Calculated properties

compound  symmetry  method  result
TlBa3N3  #176  DFT (r2SCAN)  density ρ 6.41 g/cm3; formation energy with respect to competing phases 300 meV atom⁻¹; atomization energy per atom 3.55 eV/atom
HoMn6Ge6  #191  DFT (r2SCAN)  density ρ 8.18 g/cm3; formation energy with respect to competing phases 26 meV atom⁻¹; DOS at the Fermi level 0.25 per eV per atom
Ir3Ge2  #62  DFT (r2SCAN)  density ρ 15.40 g/cm3; formation energy with respect to competing phases 177 meV atom⁻¹; atomization energy per atom 5.92 eV/atom; DOS at the Fermi level 0.47 per eV per atom
Ta2O3F3  #199  DFT (r2SCAN)  density ρ 6.24 g/cm3; formation energy with respect to competing phases 29 meV atom⁻¹; atomization energy per atom 6.61 eV/atom; DOS at the Fermi level 0.25 per eV per atom